Calculated properties

DFT-LDA predicts that hcp Mn has a density of states within about 0.2 eV of the Fermi level of 1.306 states/eV per atom and a mean Fermi velocity of 3.349 10⁵ m/s.

MACE-MPA-0 (machine-learned potential) gives tetragonal MnFe$_{2}$Ni (No. 139) (remark: without LO-TO splitting) a top optical phonon of 239 cm-1.

DFT (PBEsol) gives cubic HfV$_{4}$W (No. 216) (on the lattice of TiV4W) a density of states within about 0.2 eV of the Fermi level of 1.397 states/eV per atom.

DFT (PBEsol) predicts that orthorhombic Al$_{2}$CoRh$_{3}$Ni$_{2}$ (No. 69) has a density of 9.141 g/cm³, a mean distance to the nearest neighbour of 2.508 Å, a lattice constant a of 5.899 Å, a lattice constant b of 8.114 Å, a lattice constant c of 8.184 Å and a mean distance from Co to its 12 nearest neighbours of 2.637 Å.

r2SCAN meta-GGA predicts that cubic Au$_{3}$SbSe$_{4}$ (No. 215) has a density of states within about 0.2 eV of the Fermi level of 0.712 states/eV per atom.

DFT (PBEsol) predicts that KRb3Br4F4 (Amm2) has a calculated band gap of 2.2 eV.

DFT (PBEsol) predicts that InPb (P4/mmm) (remark: without LO-TO splitting) has a top optical phonon of 97 cm-1.

HSE06 hybrid DFT predicts that In4LiI5 (R-3m) (on the lattice of Ag4LiI5) has a density of states within about 0.2 eV of the Fermi level of 0.017 states/eV per atom.

r2SCAN meta-GGA gives Cs4InF5 (I4) a mean electron mass of 0.95 m_e.

HSE06 hybrid DFT predicts that cubic Zr$_{3}$Sn (No. 221) has a density of states within about 0.4 eV of the Fermi level of 0.910 states/eV per atom and a highest zone-centre vibration of the computed cell of 191.7 cm⁻¹.

BEEF-vdW gives trigonal InAl$_{2}$AsSb$_{2}$ (No. 156) a bulk modulus of 46 GPa.

r2SCAN meta-GGA predicts that ZrAuZn (I4mm) has a volume of 18 Å³/atom.

GW (G0W0@r²SCAN) gives tetragonal Na$_{4}$Be$_{4}$AsP$_{3}$ (No. 107) (at 9 GPa) a calculated band gap of 2.5 eV.

mBEEF predicts that cubic ordered Hf$_{0.5}$Zr$_{0.5}$Re$_{2}$ (No. 216) has an energy of formation of -0.4 eV/atom.

r2SCAN meta-GGA gives cubic ZnN (No. 216) (on the lattice of CoN) a mean distance to the nearest neighbour of 1.825 Å and a mean distance from the Zn site to its 4 nearest neighbours of 1.825 Å.

r2SCAN meta-GGA gives tetragonal Mg$_{2}$Hf$_{2}$Pd (No. 139) (remark: without LO-TO splitting) a top optical phonon of 246 cm-1.

PET-MAD-S 1.6+D3(BJ) (machine-learned potential) gives rhombohedral Mg$_{2}$CdHg$_{4}$S$_{7}$ (No. 160) (+1.5% biaxial strain in the (0001) plane, other dimensions held) (remark: without LO-TO splitting) a top optical phonon of 365 cm-1.

r2SCAN meta-GGA gives monoclinic CaMg$_{2}$In$_{2}$N$_{4}$ (No. 8) an energy of formation of -0.5 eV/atom.

r²SCAN+D3(BJ) gives monoclinic TlTeO$_{3}$F (No. 11) a mean electron mass of 0.65 m_e.

PET-OMat-S (machine-learned potential) predicts that triclinic InGa$_{5}$Sb$_{4}$As$_{2}$ (No. 1) (remark: without LO-TO splitting) has a top optical phonon of 235 cm-1.

r2SCAN meta-GGA predicts that tetragonal La$_{2}$Ru$_{4}$ZnSi$_{3}$ (No. 115) has an energy of formation of -0.7 eV/atom.

HSE06 hybrid DFT gives cubic LiRh$_{2}$Ga (No. 225) (on the lattice of LiRh2Al) (remark: without LO-TO splitting) a top optical phonon of 457 cm-1.

r2SCAN meta-GGA gives tetragonal CsNa$_{4}$CuO$_{2}$Se (No. 123) (remark: without LO-TO splitting) a top optical phonon of 661 cm-1.

r2SCAN meta-GGA predicts that monoclinic Cu$_{4}$SiGeS$_{4}$Te$_{2}$ (No. 8) has a volume of 20 Å³/atom.